Simulation summary

| Crystal | Space group | Functional | Average volume per atom [Å^3/atom] |
|---|---|---|---|
| tetragonal Cr<sub>4</sub>Mn<sub>5</sub>V | P4/mmm | DFT (r2SCAN) | 14.0 |